Calculations on TiCu6Zn (C2/m) with r2SCAN meta-GGA (remark: metallic, and in good metals electrons carry most of the heat) yield a B/G ratio of 2.76, a longitudinal speed of sound of 5.21 km s⁻¹, a transverse wave speed cT of 2.58 km s⁻¹, a mean sound speed of 2.89 km s⁻¹, a TD of 373 K and a κ_min of 1.1 W/m·K.
With HSE06 hybrid DFT, we obtain for Li2ZnSnO4 (Pc, monoclinic) a theoretical band gap of 3.69 eV.
Calculations on BaCu5In (I-4m2, tetragonal) with r2SCAN meta-GGA yield an absolute value of the nuclear quadrupole coupling constant of indium of 12.1 MHz and a highest-frequency In NQR line of 2.02 MHz.
With r2SCAN meta-GGA, we obtain for Mg3MnPd4 (P4/mmm, tetragonal) an absolute value of the nuclear quadrupole coupling constant of palladium of 57.0 MHz and a highest-frequency Pd NQR line of 16.1 MHz.
Calculations on TaNbVW (F-43m, cubic) with r2SCAN meta-GGA yield a bulk modulus K of 193 GPa.
With r2SCAN + spin-orbit coupling, we obtain for MgWFe4 (F-43m, cubic) a spin contribution to the magnetization of 1.16 T.
With r2SCAN meta-GGA, we obtain for ZrZnIn (Amm2, orthorhombic) a bare intraband plasma frequency ħω_p of 3.90 eV, a smallest eigenvalue of the unscreened plasma frequency tensor of 3.11 eV, a lowest bulk plasmon energy of 13.88 eV, a solar absorptance of an opaque sample of 46 %, a fraction of daylight transmitted by a 10-nm-thick film of 27 % and a width of the hyperbolic region of 0.00 eV.
Calculations on Ag2MgNiF6 (Fm-3m, cubic) with r2SCAN+U shifted to the HSE06 gap yield an E_onset (direct absorption, α = 10/μm) of 6.08 eV, a linear absorption coefficient (direct transitions, 589 nm) of 0.00 per μm and an ideal PCE at 0.5 μm absorber thickness (direct transitions only) of 0.0 %.
With r2SCAN+rVV10, we obtain for Ba2Pd2GaAl (Ibam) a 5p orbital population per Ba atom (occupied states) of 6.0, a DOS-weighted average of E − EF over occupied Ba 5p states of -14.04 eV, a 4d orbital population per Pd atom (occupied states) of 9.4, a DOS-weighted average of E − EF over occupied Pd 4d states of -3.40 eV, a 4s orbital population per Ga atom (occupied states) of 1.3 and a DOS-weighted average of E − EF over occupied Ga 4s states of -6.14 eV.
Calculations on Li(NH3)2NH2 (C222_1, orthorhombic) with r2SCAN+rVV10 yield a formation energy per atom of -0.42 eV per atom.
With r2SCAN meta-GGA, we obtain for Rh3SiB (P2_1/m, monoclinic) a ρλ along the worst axis of 21.4 ×10⁻¹⁶ Ω m².
Calculations on CeTcPH (P4/nmm, tetragonal) with r2SCAN meta-GGA yield a Ce local moment of 0.83 Bohr magnetons and a Tc local moment of -0.08 Bohr magnetons.
With r2SCAN meta-GGA, we obtain for Ca2MgPd4Sn3 (P-4m2) a DOS at the Fermi level of 0.50 per eV per atom.
With r2SCAN meta-GGA, we obtain for Rb2YCu3F12 (C2, monoclinic) a magnetic moment per atom of 0.00 μB per atom.
With r2SCAN meta-GGA, we obtain for V5NiPt4 (P4/mmm, tetragonal) (remark: metallic, and in good metals electrons carry most of the heat) a B/G ratio of 1.74, a longitudinal speed of sound of 5.35 km s⁻¹, a transverse wave speed cT of 3.05 km s⁻¹, a mean sound speed of 3.39 km s⁻¹, a TD of 421 K and a κ_min of 1.1 W/m·K.
With r2SCAN meta-GGA, we obtain for TaMnCo (Imma, orthorhombic) an average QTAIM atomic volume of Ta of 15.2 Å^3, an average QTAIM atomic volume of Mn of 12.1 Å^3 and an average QTAIM atomic volume of Co of 12.9 Å^3.